{"compound": "InSiP3", "space_group": "Pnma", "system": "at 300 K", "method": "r2SCAN meta-GGA", "frequency below which heat is carried in 100 nm grains (50%) [cm-1]": 103, "frequency below which heat is carried in 100 nm grains (90%) [cm-1]": 240}
{"compound": "CaMg6NiO8", "space_group": "P4/mmm", "system": "at 600 K", "method": "r2SCAN+U", "frequency below which heat is carried in 100 nm grains (50%) [cm-1]": 135, "frequency below which heat is carried in 100 nm grains (90%) [cm-1]": 371}
{"compound": "TaS3", "space_group": "#12", "system": "at T = 600 K", "method": "r2SCAN+rVV10", "frequency below which heat is carried in 100 nm grains (50%) [cm-1]": 69, "frequency below which heat is carried in 100 nm grains (90%) [cm-1]": 247}
{"compound": "MgCd2O3", "space_group": "#36", "system": "at T = 300 K", "method": "r2SCAN meta-GGA", "frequency below which heat is carried in 100 nm grains (50%) [cm-1]": 60, "frequency below which heat is carried in 100 nm grains (90%) [cm-1]": 132}